DFT results

[r2SCAN] η-carbide CCr3Nb3: energy of formation = -0.11 eV per atom
[r2SCAN] InO2Sc3Sr [P4/nmm]: bulk modulus = 63 GPa
[r2SCAN] Lu4Te5 [P63/mmc]: net moment = 0.00 μB per atom
[r²SCAN+rVV10] GeOF2 [Pnnm]: density = 4.90 g/cm³, cohesive energy = 4.45 eV/atom
[HSE06+D3] FO5PW [P2_1/c]: calculated band gap = 4.01 eV
[r2SCAN] CoN2W [P6_3/mmc]: net moment = 0.00 μB per atom
[r²SCAN+rVV10] ZnBe3Te4 [I-42m], (110) surface: surface energy = 0.54 J/m²
[r2SCAN] GaNi2Zn3 [P-3m1]: bulk modulus = 144 GPa
[r²SCAN+rVV10] SrMgTe2 [P3m1]: bulk modulus = 33 GPa
[r2SCAN] PtAg3 [P63/mmc]: bulk modulus = 135 GPa
[r2SCAN] AlNi2Si [P2_1]: volume = 11.5 Å³ per atom
[r²SCAN+rVV10] Cs5C16 [R-3m]: density = 2.55 g/cm³, energy above competing phases = 19 meV/atom, cohesive energy = 6.12 eV/atom, states at Fermi level = 0.36 per eV per atom
[r²SCAN+rVV10] LiMgSb [P63mc]: bulk modulus = 34 GPa
[r²SCAN+rVV10] CsS2Se12Sn7 [P-3]: volume = 35.7 Å³ per atom
[PET-OMATPES scaled to r²SCAN, in a cluster expansion on structures that the potential relaxed and DFT didn't] Sc4Hf4C7 [P2/m], pair: Hf Sc: share of antisites at 1000 K by a learned potential's cluster expansion, scaled to DFT = 18 %, ordering energy by a learned potential's cluster expansion, scaled to DFT = 54 meV per atom
[r²SCAN+rVV10] Mg2SI2 [P-3m1], (0001) surface: ionization potential = 6.26 eV
[r2SCAN] CoGe2Rh [P2_1]: bulk modulus = 145 GPa
[r2SCAN] Al4C7Hf2Si2 [R-3m]: calculated band gap = 0.00 eV
[r2SCAN] FO47Si23Tc [P1]: shear modulus = 38 GPa, Young's modulus = 82 GPa
[r²SCAN+rVV10] (010) PtSr4 surface [Cmce]: work function = 2.60 eV
[r²SCAN+rVV10] BiLiSe2 [C2/c]: shear modulus = 24 GPa, Young's modulus = 61 GPa
[r2SCAN] Bi2Pd2RuZr2 [I4/mmm]: energy of formation = -0.50 eV per atom
[r²SCAN+rVV10] AlLiS4Zn2 [Pc]: bulk modulus = 65 GPa
[r2SCAN] Mo2O36RuSbSc17 [P1]: volume = 11.2 Å³ per atom